When TaAl<sub>3</sub> (tantalum trialuminide) (No. 139) (D0₂₂ lattice compressed along [001] under uniaxial stress, transverse and shear stresses relaxed) is calculated with DFT-PBEsol (remark: not checked against measurements), the ideal strength in compression (first peak of true stress vs. strain) is 33.3 GPa and the engineering compressive strain at the ideal compressive strength is 13.2 %.

We ran HSE06 (relaxed in HSE06) + transition-state theory with r2SCAN prefactors on H_i in a-In-Sn-Zn-O (In:Sn:Zn = 1:1:1) (model 2 (150 atoms/cell)) (remark: a learned potential made the glass; the activation energy is too high, to judge by measurements on In-Ga-Zn oxides) and found that its lg(D / cm² s⁻¹) at 100 °C for q = +1 is -19.8, its lg(D / cm² s⁻¹) at 200 °C for q = +1 is -16.1, its lg(D / cm² s⁻¹) at 300 °C for q = +1 is -13.8 and its lg(D / cm² s⁻¹) at 400 °C for q = +1 is -12.1.

When diffusion of the interstitial H along the coincidence interface of Si-terminated CoSi2(111) with Si-terminated 3C-SiC(111) (matched at 9:13 surface cells, rotated by 13.9°, SiC strained by 1.5% and 1.5%) is calculated with DFT-r2SCAN (remark: this method missed its lab check; an idealized interface), the segregation energy relative to the same defect in bulk CoSi<sub>2</sub> (negative = favourable) is -1.14 eV.

When the reaction AlH3(N(CH3)3)* → AlH3* + N(CH3)3* on Al-terminated RuAl(100) precovered with 2.5 (EtCp) per nm² (A = 1.61 nm²) is calculated with rev-vdW-DF2 (remark: this method missed its lab check on clean surfaces' barriers; the layer rearranges into a higher form than its reference, and a lower one may exist; the barrier may be too high, as the path starts above the reactants' lowest state; the search may have missed a lower arrangement of the layer; only an estimate, as no saddle converged), the intrinsic activation energy of the surface step, from the adsorbed reactant is 0.59 eV.

We ran PBEsol on HSE06 geometries on the Ti<sub>Zr</sub>–C<sub>O</sub> complex in monoclinic zirconium dioxide (No. 14) (charge -1, spin 1/2, on the O site with 4 Zr at a mean 2.21 Å, about C1 symmetry, nucleus: C with 1 Ti at 1.99 Å and 3 Zr at 2.26 to 2.35 Å, part of the defect and with the most spin) (remark: this charge is never the stable one) and found that its isotropic ¹³C hyperfine coupling constant is 33.7 MHz, its ¹³C anisotropic hyperfine parameter b (A∥ = a + 2b) is 51.1 MHz and its spin-up minus spin-down electron count in the atom's Voronoi cell is 0.637 electrons.

We ran DFT-r2SCAN on a Zn atom (neighbours O at 1.96, 2.06, 2.12 and 2.22 Å; H at 1.73 Å; nearest metal In at 2.87 Å; 1.73 Å from the defect) at an O vacancy with one H 2.3 Å away (charge 0; as H on metal; the missing O was bonded to 2 In and 1 Ga; the metals nearest to the vacant site are Ga at 1.6 Å, In at 1.9 Å, In at 3.3 Å, In at 3.4 Å and Ga at 3.6 Å) in amorphous 2:3:1 indium-gallium-zinc oxide (remark: not checked against measurements; a learned potential made the glass; the isotropic part lacks core polarization; this form is never the stable one in HSE06) and found that its Fermi contact term a<sub>iso</sub> for ⁶⁷Zn is 8.5 MHz, its ⁶⁷Zn hyperfine tensor eigenvalue closest to zero is 7.5 MHz, its principal value of A(⁶⁷Zn) with the second-largest magnitude is 8.1 MHz and its largest-magnitude ⁶⁷Zn A-tensor principal component is 9.9 MHz.

When the P<sub>Se</sub>–O<sub>Se</sub> complex in 2H-tungsten diselenide (No. 194) (2H polytype, at the measured lattice, charge 0, C1 symmetry, local vibrational mode: the 3rd highest of 7) is calculated with RPBE, the harmonic frequency is 467 1/cm.

When the band of the Ge-Si stretch of SiH2 bonded to Cl and Ge (one mode per cell) at the reacting site after the step SiH2Cl2(g) → SiH2Cl* + Cl* (at two bonded surface atoms (bare Si and bare Ge)) on Si(110) slab with H atoms on the remaining surface sites (simulation cell of 1.3 nm²) is calculated with DFT-PBEsol (remark: the product may have lower forms; less sure, as it couples to atoms that were held), the harmonic vibrational frequency is 320 1/cm.

We ran PBE0-D3(BJ) on r2SCAN+rVV10 geometries on the reaction Ge-O + HBr → Ge-Br + H-O of one molecule with one Ge-O bond in GeO<sub>2</sub> with an amorphous structure (one representative site, d(Ge–O) = 1.76 Å, ∠Ge–O–Ge = 116°, attacked Ge bound to 4 O, leaving O to 2 Ge) (remark: a learned potential made the glass) and found that its calculated E<sub>LUMO</sub> − E<sub>HOMO</sub> at Γ for the starting cell without the molecule is 6.01 eV and its calculated band gap E<sub>g</sub> of the simulation cell (Γ point, pre-reactive complex) is 4.78 eV.

When interstitial H near the interface of HfO2 on Si(001) (0.8 Å into the amorphous HfO2 from interface 2, the lower (001) face of Si against HfO2, bonded to 1 O at charge +1, bonded to 2 Hf at charge -1) is calculated with TASK (remark: one site in one model; its rebonding leaves an atom further out short of a bond; its depth differs with its charge; the same calculation in HSE06 missed its lab check), the effective electron correlation energy, U_eff, of the defect in charge state 0 is -2.11 eV.

When gaseous MnI(CO)2 (name: dicarbonyliodomanganese) is calculated with binary-encounter-Bethe (BEB) theory on G0W0 levels//ωB97X-D3(BJ) (remark: not checked against measurements), the total electron-impact ionization cross section at 50 eV is 14.5 Å², the total electron-impact ionization cross section at 70 eV is 15.3 Å², the total electron-impact ionization cross section at 100 eV is 15.0 Å², the total electron-impact ionization cross section at 200 eV is 12.2 Å², the total electron-impact ionization cross section at 500 eV is 7.47 Å² and the total electron-impact ionization cross section at 1000 eV is 4.61 Å².

When the reaction In-O-H* + Ti(OMe)4 → In-O-Ti(OMe)3* + MeOH (next cycle's ligand exchange; following O-H* + InMe3 → O-InMe2* + CH4 and then O-InMe2* + H2O → O-InMe(OH)* + CH4 and then O-InMe(OH)* + H2O → O-In(OH)2* + CH4; the grafted In is bonded to one O and one OH of the surface) on low-cristobalite SiO<sub>2</sub>(101) carrying 4.9 single (Q³) SiOH groups per 100 Å² (simulation cell of area 1.63 nm²) is calculated with r2SCAN+rVV10 (remark: the starting surface has a lower form; charges from the smooth valence density), the Bader partial charge q of the H reaction center in the transition state is 0.65 e and the Bader partial charge q of the Ti reaction center in the transition state is 2.25 e.

We ran r2SCAN+rVV10 + harmonic transition-state theory on rescaled r2SCAN geometries and vibrations on interstitial boron diffusion in Mo<sub>2</sub>C (dimolybdenum carbide) (No. 60) (parallel to [001], where diffusion is fastest) (remark: not checked against measurements; one saddle of the network is mostly a move of host atoms, with an assumed prefactor; most of the impurity would be trapped at vacancies, so a measured diffusivity would be lower) and found that its log₁₀ D (D in m²/s) at 100 °C is -35.8, its log₁₀ D (D in m²/s) at 400 °C is -22.5, its log₁₀ D (D in m²/s) at 800 °C is -16.3, its diffusion E<sub>a</sub> (local Arrhenius slope, 400 °C) is 2.22 eV and its log₁₀[D₀/(m² s⁻¹)] at 400 °C is -5.9.

We ran DFT-PBEsol on wz-AlN containing substitutional C and O at anion-site fractions of 2.08% and 2.08%, respectively (σ = 0, Al<sub>48</sub>CN<sub>46</sub>O cell, lowest unconstrained +P → −P path found for 48 f.u.) (remark: not checked against measurements) and found that its transition-state energy for polarization switching, relative to the initial polar state is 78.1 meV per formula unit.

We ran RPBE on r2SCAN geometries on Bi impurity in WC (tungsten carbide) (No. 187) (chemical-potential range limited by precipitation of the pure elements or by vacancies forming spontaneously, without other compounds as competing phases) (remark: the same calculation in r2SCAN missed its lab check) and found that its equilibrium activation energy Q for diffusion via W vacancies in the W-rich limit, measured from its lowest-energy site is 9.18 eV, its equilibrium E<sub>a</sub> for C-vacancy-assisted diffusion from the ground-state site, W-rich is 8.59 eV, its equilibrium E<sub>a</sub> for W-vacancy-assisted diffusion from the ground-state site, C-rich is 8.78 eV and its equilibrium activation energy Q for diffusion via C vacancies in the C-rich limit, measured from its lowest-energy site is 9.81 eV.

We ran DFT-HSE06 on Ca on Al's site next to F on O's site in α-Al2O3 (R-3c) (charge +2, spin 1, about C1 symmetry, nucleus: O with 4 Al at 1.88 to 2.15 Å and 1 O at 2.13 Å, with the most spin) and found that its ¹⁷O principal hyperfine coupling constant (smallest in magnitude) is 10.6 MHz, its ¹⁷O A-tensor eigenvalue of intermediate magnitude is 10.7 MHz, its ¹⁷O HFC principal value A<sub>ii</sub> (greatest in magnitude) is -109 MHz and its core contribution to the ¹⁷O Fermi contact term is 33.5 MHz.

We ran DD-PBE0 on HSE06 geometries on C on O's site next to W on Hf's site in HfZrO4 (Pc) (polar orthorhombic phase, Hf and Zr in alternate (001) planes, charge +1, spin 1/2, on the O site with 2 Hf and 1 Zr at a mean 2.11 Å, about C1 symmetry, nucleus: Hf with 6 O at 2.03 to 2.23 Å and 1 C at 2.36 Å, 2.36 Å from the atom with the most spin) (remark: hardly checked against measurements for such a metal; this charge is never the stable one; the isotropic part lacks core polarization) and found that its Hf-177 isotropic HFCC is -10.1 MHz and its dipolar ¹⁷⁷Hf hyperfine coupling constant T (A∥ = a<sub>iso</sub> + 2T) is -0.46 MHz.

When an In atom (bonded to 5 O; to 6 O without the defect; 2.60 Å from the defect) at interstitial H (charge -1; as a hydroxyl; nearest metals Ga at 2.4 Å, Ga at 2.5 Å, In at 2.6 Å, In at 2.9 Å and Ga at 3.3 Å) in amorphous 3:2:1 indium-gallium-zinc oxide is calculated with LAK on r2SCAN geometries (remark: such values missed their lab check, which had only other elements; a learned potential made the glass; metals trap two of the electrons, and in HSE06 such forms are almost never as stable as charge +1), the ¹¹⁵In quadrupolar coupling constant C_Q is -260 MHz.

When an F atom (in F4W; bonded to W, and to W of the surface; F-W 1.99 Å, F-surface W 2.12 Å) of the adsorbed product of the step WF5* → WF4* + F* (earlier: WF6 dissociates at its bond to F) on bare W(110) (coverage 0.88 per nm²) is calculated with r2SCAN+rVV10 (remark: the product may have lower forms), the Δz above the uppermost heavy atom of the adsorbate-free surface is 2.1 Å.

We ran rev-vdW-DF2 on AlCpI2 adsorbed on Al/Cu-terminated θ-CuAl2(101) and found that its change in zero-point vibrational energy (ZPVE) upon adsorption is -0.03 eV, its adsorbate net charge from Bader charge analysis is -0.30 e, its adsorption-induced work function shift Δφ for a surface area of 1.41 nm² per adsorbate is -0.27 eV and its highest harmonic wavenumber of the adsorbate is 3134 1/cm.

We ran PBEsol on r2SCAN geometries on vacancy-mediated germanium diffusion in TaN (tantalum mononitride) (No. 187) (substitutional on the N site, paired with V_N) (remark: not checked against measurements; activation energies built on it missed their lab check) and found that its E<sub>m</sub> in the (001) plane is 4.27 eV, its upper bound on the migration barrier for three-dimensional diffusion is 7.44 eV and its E<sub>saddle</sub>,max (solute hops) − E<sub>min</sub> (solute–vacancy pair) is 3.56 eV.

We ran r2SCAN-D4/SMD//B3LYP-D4 with no outer waters on the aqueous conversion of [Hf(C6H4O2)2(OH)2]²⁻ (distorted octahedral, singlet, ligand bound by 4 phenolic O) to [Hf(C6H4O2)(C6H5O2)(OH)3]²⁻ (octahedral, singlet, ligand bound by 3 phenolic O, protonated at phenolic O) (balanced by liquid water; ligand, in any protonation state: catecholate) (remark: not checked against measurements) and found that its ΔG° at 25 °C is 18.7 kJ mol⁻¹.

We ran DFT-r2SCAN on an O vacancy capturing one H in amorphous In-Ga-O (In:Ga = 2:1) (remark: a learned potential made the glass; not checked against measurements; in r2SCAN it would probably ionise first at some sites) and found that its σ<sub>sites</sub> of the minimum single-hop barrier for H moving from a metal to a hydroxyl, q = +1 is 0.38 eV.

When the loss of one H atom from adsorbed NHN to the Pt(111) surface, leaving N<sub>2</sub>* and H* is calculated with harmonic transition-state theory on r2SCAN+rVV10//rev-vdW-DF2 (remark: the same calculation in rev-vdW-DF2 missed its lab check on barriers; the saddle is mainly another motion than the bond's breaking), the decadic logarithm of the forward rate coefficient in s⁻¹ at 200 °C is 4.9, the decadic logarithm of the forward rate coefficient in s⁻¹ at 300 °C is 6.5, the decadic logarithm of the forward rate coefficient in s⁻¹ at 400 °C is 7.6 and the log₁₀(k_−1/s⁻¹), reverse step, per site with θ = 1 for each reacting adsorbate, T = 300 °C is -5.5.

We ran DFT-HSE06 on the Sn<sub>Ga</sub>–Mn<sub>Ga</sub> complex in wurtzite gallium(III) nitride (No. 186) (charge +1, spin 2, about C1 symmetry, nucleus: Sn with 4 N at 2.02 to 2.05 Å, part of the defect, 3.27 Å from the atom with the most spin) (remark: the isotropic part lacks core polarization) and found that its isotropic ¹¹⁹Sn hyperfine coupling constant A<sub>iso</sub> is -32.9 MHz and its A<sub>dip</sub>(¹¹⁹Sn) (A∥ = A<sub>iso</sub> + 2A_dip) is -1.66 MHz.

We ran ωB97M-V/SMD//B3LYP-D4 on the aqueous cleavage of the Si-Ge bond of SiH2-Ge on an edge of a ten-atom cage cut from silicon and capped with H, as on a (100) face, with Si elsewhere (a cluster model of SiGe) by OH⁻ (3 further explicit waters, etchant at 1 mol/L, direct path with no adduct) (remark: this method missed its lab check; the change with temperature is unreliable; ωB97M-V's barriers for Ge and SiGe are far above those from measured etch rates) and found that its Δ‡G at 80 °C (greatest increase from the reactants or any preceding local minimum) is 62.8 kJ mol⁻¹ and its log10(k<sub>Eyring</sub>/s⁻¹) per bond at 80 °C with 1 mol/L etchant is 3.6.

When the Co_Cu–F_Cu defect pair in Cu (copper) (No. 225) (108-site cell, d = 4.61 Å (sites 4.37 Å apart), no host neighbours in common) is calculated with DFT-r2SCAN (remark: a lower filling of the d orbitals may be missing), the Co site moment, m(Co) is 1.87 μ_B and the F site moment, m(F) is 0.00 μ_B.

We ran r2SCAN+rVV10//rev-vdW-DF2 on the reaction Ru(C2H5)Cp(CO)2* → Ru(cyclo[CCHCHCHCH])(C2H5)(CO)2* + H* on Ru(0001) precovered with 5.0 C2H5 per nm² (1.59 nm² cell) (remark: the same calculation in rev-vdW-DF2 missed its lab check on clean surfaces' barriers; the layer rearranges into a higher form than its reference, and a lower one may exist; the search may have missed a lower arrangement of the layer; any barrier to entering the layer is left out) and found that its transition-state energy relative to the gas-phase reactant is -1.17 eV.

When one boron atom introduced into the amorphous Ta<sub>4</sub>N<sub>5</sub> structure (in one cell, at the most stable site, with nearby atoms N 1.44, N 1.44, N 1.47, Ta 2.55, Ta 2.56, Ta 2.77, Ta 2.85, Ta 3.01 Å away) is calculated with DFT-r2SCAN (remark: a most stable site has a host atom moved to another place, and a lower one may have been missed; a learned potential made the glass), the vibration frequency of the softest of the three boron modes in a static host is 578 1/cm, the ν<sub>2</sub> of B (fixed host, ν<sub>1</sub> ≤ ν<sub>2</sub> ≤ ν<sub>3</sub>) is 965 1/cm and the highest of the three B vibrational frequencies with host atoms fixed is 990 1/cm.

We ran r2SCAN on HSE06 geometries on O on N's site next to a vacancy of B in BN (F-43m) (charge -1, spin 1/2, about Cs symmetry, nucleus: N with 3 B at 1.51 to 1.52 Å, with the most spin) and found that its ¹⁴N quadrupole coupling constant e²qQ/h is 1.72 MHz and its spin-up minus spin-down electron count in the atom's Voronoi cell is 0.567 electrons.

When a recoiling P atom in InP (F-43m) (bonded to 4 In, 144-atom cell at 0 K, kicked about 3° off [100], 52° from pointing at a bonded neighbour, on a line that passes 1.9 Å from the In atom 4.5 Å ahead, one trajectory after a recoil of 10.9 eV) is calculated with r2SCAN molecular dynamics, the E<sub>pot</sub>(t = 4.05 fs) − E<sub>pot</sub>(perfect crystal) is 0.55 eV, the E<sub>pot</sub>(t = 5.45 fs) − E<sub>pot</sub>(perfect crystal) is 0.96 eV, the E<sub>pot</sub>(t = 8.35 fs) − E<sub>pot</sub>(perfect crystal) is 2.04 eV, the E<sub>pot</sub>(t = 11.44 fs) − E<sub>pot</sub>(perfect crystal) is 3.29 eV, the E<sub>pot</sub>(t = 18.47 fs) − E<sub>pot</sub>(perfect crystal) is 5.31 eV and the E<sub>pot</sub>(t = 26.84 fs) − E<sub>pot</sub>(perfect crystal) is 5.94 eV.

We ran r2SCAN+rVV10 on the reaction Zn(CH3)2(g) → ZnCH3* + CH3* (dissociative adsorption; ZnCH3 goes to the As atom and CH3 to the In atom) at a threefold atom at the trench's edge and the dimer atom that it bears (bare In and bare As) on clean InAs(001)-(2×4)β2 (surface supercell of 2.96 nm²) and found that its d(Zn–As) at the TS (bond formed) is 2.51 Å, its d(C–In) at the TS (bond formed) is 2.38 Å, its d(Zn–C) at the TS (bond cleaved) is 2.22 Å and its lower bound on the size of the imaginary frequency along the reaction coordinate at the TS is 47 1/cm.